Within HSE06 on r2SCAN geometries, an O atom (bonded to 2 In, 1 Ga and 1 Zn at 1.85 to 2.37 Å) in amorphous InGaZnO4 with a low mass density of 4.75 g cm⁻³ (melt-quench model no. 5, without defects) (remark: such values missed their lab check; a learned potential made the glass) is found to have a quadrupole coupling C_Q of ¹⁷O of -2.34 MHz.